Computed values

1. InMe3 adsorbed on hydroxylated hexagonal La2O3(0001), with 10.0 OH per nm², coverage 0.83 × 10¹⁴ cm⁻², molecular state: ωB97M-V//r²SCAN+rVV10 (remark: not checked against measurements; one of several forms of this termination; the surface is metastable, as it has a lower form; a bond of the surface opens) adsorption energy (negative if bound) -1.61 eV
2. reaction Al(N(CH3)2)2(EtCp)* → Al(N(CH3)2)2* + (EtCp)* on Al/Ni-terminated NiAl(110): harmonic transition-state theory on r²SCAN+rVV10//rev-vdW-DF2 (remark: the same calculation in rev-vdW-DF2 missed its lab check on barriers; an earlier saddle may be higher) log10 of the forward rate constant in s⁻¹ (200 °C) 8.5, log10 of the forward rate constant in s⁻¹ (300 °C) 9.5, log10 of the forward rate constant in s⁻¹ (400 °C) 10.2, log10 of the backward rate constant in s⁻¹ (300 °C, per site at unit coverages) 6.3, log10 of the reaction probability per collision from the gas (300 °C) 0.0
3. wurtzite GaN, point defect V_N, charge 0, spin 1/2, about Cs symmetry, nucleus: N with 4 Ga at 1.94 to 1.95 Å, 3.82 Å from the atom with the most spin, mean of 2 alike: HSE06 principal ¹⁴N hyperfine value (smallest in size) 19.2 MHz, principal ¹⁴N hyperfine value (middle in size) 19.3 MHz, principal ¹⁴N hyperfine value (largest in size) 24.3 MHz, core-polarization part of the isotropic ¹⁴N hyperfine coupling -1.29 MHz
4. CF₂ on a distorted clean cubic TaN(100) surface, coverage 0.65 × 10¹⁴ cm⁻², molecular state: vdW-DF2 (remark: the same calculation in r2SCAN+rVV10 missed its lab check; the thin slab distorts; the surface is metastable, as it has a lower form; at best metastable, as a reacted form is lower in r2SCAN+rVV10) adsorption energy (negative if bound) -2.22 eV
5. gas-phase ion-pair formation e⁻ + Ru(dmbd)(CO) → Ru(dmbd)⁻ + CO⁺ + e⁻, dmbd: 2,3-dimethylbutadiene: B2GP-PLYP-D3(BJ)//ωB97X-D3(BJ) (remark: not checked against measurements) thermochemical threshold energy at 0 K 16.13 eV
6. O vacancy in a TaN(001)/amorphous Al₂O₃/TaN(001) stack, in the a-Al₂O₃ dielectric, 7.1 Å from the terminating plane of the electrode at interface 1, first shell of 3 Al, density per area 8.0×10¹³ cm⁻²: HSE06 (remark: one site in one model; unstable Bader basins) number of Bader electrons that the electrode gains from the defect 0.00
7. the gas-phase reaction BiH2(OEt) → BiH2(OH) + C2H4: PBE0-D3(BJ) (remark: not checked against measurements) activation enthalpy at 298 K (one step) 234.5 kJ/mol, activation entropy at 298 K and 1 bar (one step) 8 J/(mol K)
8. RhGa₃ in P4₂/mnm, tetragonal, relaxed using the r2SCAN functional: HSE06 product ρλ of resistivity and mean free path (constant mean free path, along a) 72.6 ×10⁻¹⁶ Ω m², product ρλ of resistivity and mean free path (constant mean free path, along c) 42.7 ×10⁻¹⁶ Ω m², product ρλ of resistivity and mean free path (constant mean free path, from the conductivity's mean over directions) 58.9 ×10⁻¹⁶ Ω m²
9. amorphous Si2N2O with 1.7 NH2, 3.4 OH and 3.4 NH per nm², etch step (*NH)2(*O)SiF + HF(g) + H2O(g) → (*NH)2SiF2 + *OH + H2O(g) (HF breaking the Si-O back bond, with H2O as the proton's relay), at the Si that starts bonded to F at 1.59, O at 1.64, N at 1.69 and N at 1.71 Å, whose 1.64 Å bond breaks, 1.18 nm² cell: r²SCAN+rVV10 (remark: one patch of a glass that a learned potential made; one site of one small amorphous model; the surface is metastable, as it has a lower form) highest occupied level of the slab (before the step, relative to vacuum) -5.53 eV, lowest unoccupied level of the slab (before the step, relative to vacuum) -1.09 eV, change in the cell's outward dipole (at the transition state, from the surface before the step) -0.01 e Å, Hirshfeld charge of the reacting Si atom (at the transition state) 0.49 e
10. bare Mo(110), reaction MoO2Cl2 → MoO2Cl* + Cl* at a full inhibitor layer of CF3COOH (bound by CF3COOH → C2OF3* + O* + ½ H2; 3.9 per nm²), less one molecule per cell,, 1.54 nm² cell: r²SCAN+rVV10 (remark: not checked against measurements) reaction energy (from the separated reactants to the adsorbed products) -2.02 eV
11. isolated N⁰–Ne⁰ atom pair, unrestricted formalism, lowest electronic state obtained: scalar-relativistic r²SCAN net number of unpaired spins (0.7 Å apart) 1, net number of unpaired spins (0.8 Å apart) 1, net number of unpaired spins (0.9 Å apart) 1, net number of unpaired spins (1 Å apart) 1, net number of unpaired spins (1.1 Å apart) 1, net number of unpaired spins (1.2 Å apart) 1
12. gas-phase dissociative electron attachment e⁻ + HfH(NMe2) → HfH⁻ + NMe2: ωB97M-V//ωB97X-D3(BJ) (remark: not checked against measurements; the spin-orbit correction may lower a closed shell slightly too much) thermochemical threshold energy at 0 K 3.80 eV
13. near-interface oxygen vacancy in a-SiO₂/a-InGaZnO₄, structural model 2, d = 1.2 Å from interface 1 into a-InGaZnO₄, first shell 1 In / 2 Zn: HSE06 (remark: one site in one model; one charge is only metastable; the defect moves or rebonds away from this site; a nearby site is lower; not converged with the cell's size; a lower structure may be missing; this method missed its lab check; includes rebonding) vertical level above valence band of amorphous InGaZnO4 (charge +1 to +2) 1.24 eV, mass-weighted displacement ΔQ between the charge states (+2/+1) 11.6 amu^½ Å
14. CoH(PF₃)₄ adsorbed on the Co (0001) facet: optB88-vdW//rev-vdW-DF2 (remark: the same calculation in rev-vdW-DF2 missed its lab check on binding energies) harmonic free energy of adsorption at 10 Pa (200 °C) 0.59 eV, harmonic free energy of adsorption at 10 Pa (300 °C) 0.86 eV, harmonic free energy of adsorption at 10 Pa (400 °C) 1.13 eV
15. nonpolar o-phase (Pbcn) HfO₂ (111) film with 2 layers of metal ions and vacuum on both sides, indices based on a 4.9 × 5.7 × 5.2 Å unit cell, bare surfaces: HSE06 on r²SCAN+rVV10 geometries (remark: not checked against measurements; the k-mesh can miss a band edge) ionisation energy (mean of both faces) 7.80 eV, electron affinity (mean of both faces) 2.47 eV, theoretical band gap (counting any surface states) 5.3 eV
16. Ir in Fm3̄m, cubic, compressive loading in the [111] direction, uniaxial stress state: r2SCAN transverse strain (perpendicular to the load and to [1-10], at 0.8% compressive strain) 0.2 %, transverse strain (perpendicular to the load and to [1-10], at 2% compressive strain) 0.4 %, transverse strain (perpendicular to the load and to [1-10], at 4% compressive strain) 1.0 %, transverse strain (perpendicular to the load and to [1-10], at 6% compressive strain) 1.6 %, transverse strain (perpendicular to the load and to [1-10], at 8% compressive strain) 2.3 %